First-principles data

* amorphous In-Ga mixed oxide with a molar In-to-Ga ratio of 1:2, O atom (bonded to 3 Ga; 2.48 Å from the defect) at interstitial H (charge +1; as a hydroxyl; nearest metals Ga at 2.3 Å, Ga at 2.4 Å, In at 2.8 Å, Ga at 3.0 Å and Ga at 3.0 Å): HSE06 on r²SCAN geometries (remark: such values missed their lab check; a learned potential made the glass; the sign means little, as η is near 1) ¹⁷O quadrupole coupling constant (C_Q) 5.34 MHz